Q: What does PET-MAD-S 1.6 (machine-learned potential) give for HfTa4Sb4 (space group I4/m)?
A: The bulk modulus is 118 GPa.

Task: estimate the r2SCAN+SOC result for a (110)-oriented tetragonal La<sub>2</sub>O surface (space group P4/mmm) (12.8 Å slab).
Answer: density of states within about 0.2 eV of the Fermi level 0.877 states/eV per atom

Task: estimate the rev-vdW-DF2 result for a (110)-oriented cubic LaPt surface (space group Fm-3m) (8.4 Å slab).
Answer: computed band gap 0.00 eV
Experiment gives bulk LaPt (Cmcm) a band gap of 0 eV (a metal, no gap).

Q: What does r2SCAN give for a neutral V vacancy (site 2 of 3) in TiV3C2P2 (space group P3m1) (32-atom cell)?
A: The density of states within about 0.4 eV of the Fermi level is 0.398 states/eV per atom.

Q: What does PBEsol give for monoclinic IrNiCu<sub>4</sub>Ag (space group Cm)?
A: The volume is 12.4 Å³ per atom.

Q: What does PBEsol give for a (100)-oriented tetragonal ErMn<sub>2</sub>Ge<sub>2</sub> surface (space group I4/mmm) (5.8 Å slab)?
A: The net magnetic moment is 1.42 μB per atom.

Task: estimate the PBEsol result for Li<sub>i</sub><sup>×</sup> in monoclinic lithium indium pyrophosphate (space group P2<sub>1</sub>) (supercell size: 44 atoms, reference: pure elements).
Answer: formation energy -0.59 eV

Task: estimate the HSE06 result for rhombohedral KNaHg<sub>2</sub>Br<sub>6</sub> (space group R-3).
Answer: computed smallest direct gap 3.235 eV

Task: estimate the r2SCAN+D3(BJ)-ATM result for a (001)-oriented tetragonal YZr<sub>4</sub>N<sub>4</sub> surface (space group I4/m) (4.5 Å slab).
Answer: computed band gap 0.00 eV

Q: What does r2SCAN give for cubic RuIr<sub>7</sub> (space group Fm-3m)?
A: The density of states within about 0.4 eV of the Fermi level is 0.914 states/eV per atom.

Task: estimate the PET-OMAD-S (machine-learned potential) result for monoclinic Ag<sub>4</sub>SnSiS<sub>2</sub>Te<sub>4</sub> (space group Cm).
Answer: formation energy -0.11 eV per atom

Task: estimate the r2SCAN result for the (101) surface of MgNb2Ir3 (space group P4/mmm) (11.3 Å film).
Answer: mean distance to the nearest neighbour 2.646 Å, distance between the film's outermost nuclei 10.30 Å and shortest distance between two atoms 2.503 Å